Simulation summary

Formula & Symmetry & Theory & Result \\
\hline
BaGaO2F & P4/mmm & SevenNet-l3i5 (machine-learned potential) & elastic stiffness constant C$_{44}$ 72.58 GPa; ν (Hill average) 0.249; isotropic aggregate V$_{P}$ 5.829 km s⁻¹; shear sound speed (polycrystalline) 3.370 km s⁻¹; Debye temperature Θ$_{D}$ from the average sound velocity 467.9 K \\
InAlO$_{3}$ & R32, #155 & DFT (PBE) & elastic stiffness constant C$_{44}$ 75.58 GPa; ν (Hill average) 0.304; isotropic aggregate V$_{P}$ 7.201 km s⁻¹; shear sound speed (polycrystalline) 3.823 km s⁻¹; Debye temperature Θ$_{D}$ from the average sound velocity 573.5 K \\
MnFeCo6Si8 & R3 & PET-OMat-S (machine-learned potential) & elastic stiffness constant C$_{44}$ 116.2 GPa; maximum zone-centre vibrational frequency of the computational cell 456.4 cm^-1; enthalpy of mixing ΔH$_{mix}$ from the R3 end members FeCo$_{3}$Si$_{4}$ and MnCo$_{3}$Si$_{4}$ 0.422 meV per atom; ν (Hill average) 0.270; isotropic aggregate V$_{P}$ 7.499 km s⁻¹; shear sound speed (polycrystalline) 4.208 km s⁻¹ \\
Be3La2As4 & P-6m2 & MACE-MPA-0 (machine-learned potential) & elastic stiffness constant C$_{44}$ 22.95 GPa \\